Computed values

Compound, Case, Method, Remark, Result
clean Mo(110), "tetrakis(dimethylamido)molybdenum adsorbed on a full inhibitor layer of bis(dimethylamino)dimethylsilane (bound by SiMe2(NMe2)2 → SiC6H17N2* + ½ H2; 2.0 per nm²), surface cell area 1.54 nm², p = 10 Pa", transition-state theory on r2SCAN+rVV10, not checked against measurements; with estimated vibrations, "log10 of the fractional coverage of physisorbed or chemisorbed intact molecules in equilibrium with the gas at 250 °C, not counting reactions -10.3"
clean W(110), "(tert-butylimido)tris(dimethylamido)tantalum adsorbed on a full inhibitor layer of (dimethylamino)trimethylsilane (bound by SiMe3(NMe2) → SiC5H14N* + ½ H2; 2.0 per nm²), less one molecule per cell,, surface cell area 1.48 nm², p = 10 Pa", transition-state theory on rev-vdW-DF2//r2SCAN+rVV10, not checked against measurements; with estimated vibrations, "log10 of the fractional coverage of physisorbed or chemisorbed intact molecules in equilibrium with the gas at 250 °C, not counting reactions -3.2"
amorphous Al2O3 with 7.2 OH/nm², "trimethylindium adsorbed, surface cell area 1.11 nm², p = 10 Pa", transition-state theory on rev-vdW-DF2//r2SCAN+rVV10, not checked against measurements; includes a surface proton's move; one patch of a glass that a learned potential made; the slab has a lower form, "log10 of the fractional coverage of physisorbed or chemisorbed intact molecules in equilibrium with the gas at 250 °C, not counting reactions -5.0"
"methylated amorphous SiO2 (a model of SiOCH), with 2.8 Si-CH3 and 1.4 OH per nm²", "tricarbonyl(trimethylenemethane)ruthenium adsorbed on a full inhibitor layer of benzoic acid (bound by PhCOOH + OH* → C7H5O2* + H2O; 0.7 per nm²), 1.45 nm² cell, gas at 10 Pa", transition-state theory on rev-vdW-DF2//r2SCAN+rVV10, not checked against measurements; one patch of a glass that a learned potential made; the slab may have a lower form; with estimated vibrations, "log10 of the fractional coverage of physisorbed or chemisorbed intact molecules in equilibrium with the gas at 250 °C, not counting reactions -9.2"
amorphous Si3N4 with 4.3×10¹⁴ cm⁻² NH2 and 4.3×10¹⁴ cm⁻² NH, "WCl5 adsorbed on a full inhibitor layer of acetylacetone (enol) (bound by Hacac + NH2* → C5H7O2* + NH3; 3.4 per nm²), less one molecule per cell,, surface cell area 1.16 nm², p = 10 Pa", transition-state theory on HSE06-D3(BJ)//r2SCAN+rVV10, not checked against measurements; one patch of a glass that a learned potential made; the slab has a lower form; with estimated vibrations, "log10 of the fractional coverage of physisorbed or chemisorbed intact molecules in equilibrium with the gas at 400 °C, not counting reactions -2.6"
bare TiN(100), "MoOF4 adsorbed on a full inhibitor layer of butanethiol (bound by BuSH → C4H9S* + ½ H2; 5.6 per nm²), less one molecule per cell,, 1.78 nm² cell, gas at 10 Pa", transition-state theory on optB88-vdW//r2SCAN+rVV10, "not checked against measurements; it binds more strongly between the inhibitors; the adsorbed precursor is ionized, so this holds only at about one per cell; the reference layer relaxed to a lower form; with estimated vibrations", "log10 of the fractional coverage of physisorbed or chemisorbed intact molecules in equilibrium with the gas at 400 °C, not counting reactions -6.3"
bare Ru(0001), "bis(cyclopentadienyl)ruthenium adsorbed on a full inhibitor layer of trimethoxy(propyl)silane (bound by Si(nPr)(OMe)3 → SiC6H15O3* + ½ H2; 1.9 per nm²), less one molecule per cell,, 1.57 nm² cell, gas at 10 Pa", transition-state theory on optB88-vdW//r2SCAN+rVV10, not checked against measurements; it binds more strongly between the inhibitors; rates may be too high at low temperature; with estimated vibrations, "log10 of the fractional coverage of physisorbed or chemisorbed intact molecules in equilibrium with the gas at 250 °C, not counting reactions -2.1"
amorphous HfO2 with 6.7 OH/nm², "bis(ethylcyclopentadienyl)ruthenium adsorbed on a full inhibitor layer of acetic acid (bound by AcOH + OH* → C2H3O2* + H2O; 6.7 per nm²), surface cell area 1.19 nm², p = 10 Pa", transition-state theory on ωB97M-V//r2SCAN+rVV10, not checked against measurements; one patch of a glass that a learned potential made; with estimated vibrations, "log10 of the fractional coverage of physisorbed or chemisorbed intact molecules in equilibrium with the gas at 250 °C, not counting reactions -6.9"